First-principles data

DFT-HSE06 run on (100) CaAg2Zn2 surface in I4/mmm, 6.2 Å slab (remark: doubtful) finished: work function Φ = 3.59 eV
DFT-PBEsol run on (101) Zr4NiP surface in P4/mcc, 8.1 Å slab finished: work function Φ = 3.51 eV
rev-vdW-DF2 run on (100) MgLaIrGe2 surface in I-4m2, 8.3 Å slab finished: work function Φ = 3.48 eV
DFT-HSE06 run on (100) Sc2Pd2Sn surface in P4/mbm, 7.5 Å slab (remark: doubtful) finished: work function Φ = 3.54 eV
r2SCAN+D3(BJ) run on Hf3S4Te2 in C2/m, 2D sheet, 1-layer slab finished: work function Φ = 5.00 eV
optB88-vdW run on Zr2TiCu, (110) film, about 11 Å thick finished: work function Φ = 4.06 eV
DFT-r2SCAN run on (100) LaNiCuSi2 surface in I-4m2, 8.2 Å slab finished: work function Φ = 3.86 eV
DFT-PBEsol run on (100) BaSrCa2Sb2O surface in I4mm, 7.2 Å slab finished: work function Φ = 3.19 eV
DFT-r2SCAN run on (100) CrP2 surface in C2/m, 17.6 Å slab finished: work function Φ = 4.67 eV
DFT-PBEsol run on (110) W5Ag2 surface in C2/m, 4.4 Å slab finished: work function Φ = 4.54 eV
DFT-PBEsol run on (111) Ni6In2C surface in Fm-3m, 13.0 Å slab finished: work function Φ = 4.86 eV
r2SCAN+rVV10 run on (100) VCoGe surface in Pnma, 6.0 Å slab finished: work function Φ = 3.60 eV
DFT-PBEsol run on (010) Sc3Mn2PdGe3 surface in Amm2, 16.9 Å slab (remark: not the ground state) finished: work function Φ = 3.54 eV
DFT-PBEsol run on (110) In3Al2P5 surface in C2/m, 14.1 Å slab finished: work function Φ = 4.93 eV
r2SCAN+rVV10 run on (100) ScZn2Ga2 surface in I4/mmm, 7.8 Å slab finished: work function Φ = 4.42 eV
r2SCAN+SOC run on BaSr4Ca8 in C2/m, (110) surface, 5.2 Å film finished: work function Φ = 2.60 eV
DFT-PBEsol run on (001) TiNb4C4 surface in I4/m, 6.7 Å slab finished: work function Φ = 3.70 eV
DFT-PBEsol run on (110) Ti2CoCu surface in Fm-3m, 8.4 Å slab finished: work function Φ = 4.12 eV
DFT-r2SCAN run on (001) ZrNbO4 surface in C2/m, 6.4 Å slab (remark: doubtful: a missing or small moment may come from starting with too little spin, or none) finished: work function Φ = 2.05 eV
DFT-HSE06 run on (101) ZrPd2Zn2 surface in P4/mbm, 10.6 Å slab finished: work function Φ = 3.97 eV
BLYP run on (10-10) Sc4RhCu2Ga surface in R-3m, 4.0 Å slab finished: work function Φ = 2.33 eV
HISS run on Y2CuAl3 in P3m1, (11-20) surface, 6.6 Å film finished: work function Φ = 3.94 eV
DFT-HSE06 run on Sr2In3 in Fdd2, (100) surface, 5.6 Å film finished: work function Φ = 3.01 eV
DFT-r2SCAN run on Sc5ZrN6 in C2/m, (010) surface, 4.8 Å film finished: work function Φ = 2.66 eV
DFT-PBEsol run on AuAsTe4 in C2/m, (010) surface, 4.2 Å film finished: work function Φ = 4.14 eV
DFT-PBEsol run on (010) TiMo2NbC4 surface in C2/m, 6.1 Å slab finished: work function Φ = 4.19 eV
DFT-PBEsol run on (0001) Pt6Zn8Al surface in R-3, 10.3 Å slab finished: work function Φ = 4.32 eV
DFT-r2SCAN run on (11-20) Mn2AuC surface in R-3m, 7.2 Å slab (remark: doubtful) finished: work function Φ = 4.23 eV
DFT-r2SCAN run on (11-20) RhCo3Pt surface in R3m, 5.2 Å slab finished: work function Φ = 4.60 eV
DFT-r2SCAN run on (0001) Ca3Sn surface in P6_3/mmc, 5.6 Å slab finished: work function Φ = 3.12 eV
DFT-HSE06 run on (100) MoPd2 surface in Cmcm, 4.1 Å slab finished: work function Φ = 5.27 eV
DFT (LDA) run on Sc6CN2 in C2/m, (100) surface, 6.9 Å film finished: work function Φ = 2.95 eV